Computed values

Crystal & Space group & System & Functional & Remark & Result \\
\hline
IGZO & #160 & Si_Zn, ordered model, q = +2, n_def = 1×10²⁰ cm⁻³, without phonon-carrier scattering & PBEsol (partly with r²SCAN force constants) + T-matrix and Boltzmann transport & the same calculation in r2SCAN missed its lab check on dopants that give free carriers; the real, disordered material conducts heat much less well & mean rate of pure mass-difference scattering of phonons by defects at 0.5 THz 0.0018 ns⁻¹; mean rate of pure mass-difference scattering of phonons by defects at 1 THz 0.029 ns⁻¹; mean rate of pure mass-difference scattering of phonons by defects at 1.5 THz 0.15 ns⁻¹; mean rate of pure mass-difference scattering of phonons by defects at 2 THz 0.59 ns⁻¹; mean rate of pure mass-difference scattering of phonons by defects at 3 THz 7.7 ns⁻¹; mean rate of pure mass-difference scattering of phonons by defects at 4 THz 18 ns⁻¹ \\
amorphous In-Ga-Zn oxide (In:Ga:Zn = 1:1:2) & - & 18 In atoms, defect-free, quenched sample 6 & r²SCAN with semicore states & such values missed their lab check, which had only other elements; a learned potential made the glass & absolute indium-115 quadrupolar coupling C_Q averaged over all indium atoms 218 MHz; average magnitude of C_Q(¹¹⁵In) for the 8 In atoms bonded to 5 O 244 MHz; average magnitude of C_Q(¹¹⁵In) for the 10 In atoms bonded to 6 O 197 MHz \\
amorphous In-Ga-Zn oxide (In:Ga:Zn = 1:4:1) & - & O atom (bonded to 1 In, 1 Ga and 1 Zn; 3.68 Å from the defect) at interstitial H (charge -1; as a hydroxyl; nearest metals Ga at 2.6 Å, In at 2.7 Å, In at 2.8 Å, In at 2.9 Å and Zn at 2.9 Å) & HSE06 on r²SCAN geometries & such values missed their lab check; a learned potential made the glass; metals trap two of the electrons, and in HSE06 such forms are almost never as stable as charge +1; includes a lasting rearrangement of the glass & ¹⁷O quadrupolar coupling constant C_Q 5.59 MHz \\
SiO2 on Si0.5Ge0.5(001) pseudomorphic to Si & - & Si dangling bond (backed by two Si and one Ge, a centre of the Pb family) near the interface, 0.9 Å into the Si0.5Ge0.5 from interface 1, total charge 0, reaction: Si• + H2 → Si-H + H & RPBE & one path at one site in one model; the released atom ends up bonded, not free; the reactants have a lower arrangement; the same calculation in HSE06 missed its lab check & activation energy of the forward reaction 1.25 eV \\
isolated neutral Mo–Te atom pair & - & lowest electronic state identified & scalar-relativistic r²SCAN & - & HOMO energy at 0.8 Å -4.14 eV; HOMO energy at 0.9 Å -4.14 eV; HOMO energy at 1 Å -3.86 eV; HOMO energy at 1.1 Å -3.91 eV; HOMO energy at 1.2 Å -3.98 eV; HOMO energy at 1.3 Å -3.92 eV \\
Al(GeH3)Cl2 → AlCl2 + GeH3 (gas phase) & - & - & CCSD(T)//ωB97X-D3(BJ) & not checked against measurements & bond cleavage energy at 0 K 2.99 eV \\
Si(111) surface with each topmost Si atom bonded to one H atom & - & etch step (*Si)SiH2F + H2O(g) → *SiH + SiH2F(OH)(g) (H2O breaking the last Si-Si back bond), supercell cross-section 1.15 nm² & HSE06-D3(BJ)//r²SCAN+rVV10 & r2SCAN+rVV10 missed its lab check on barriers & activation energy Ea with respect to the adsorbed reactant state 1.20 eV; TS energy relative to isolated reactants 1.01 eV; reverse barrier height measured from the adsorbed product state 1.90 eV; overall activation barrier including desorption (largest uphill energy difference from any state to a later one) 1.20 eV \\
pristine NiAl(110) & - & Si atom (in Cl2HSi; bonded to H and 2 Cl, and to Ni of the surface) of reacted SiHCl3 (split into Cl2HSi (on Ni) and Cl (on Al and Ni)), adsorbate coverage of 1.08 per nm² & RPBE ΔSCF on r²SCAN+rVV10 geometries & its lab check passed, but had no case like this; other products may be lower & binding energy of the Si 2p3/2 photoemission line (zero at the Fermi level, calibrated using one measured line) 100.97 eV \\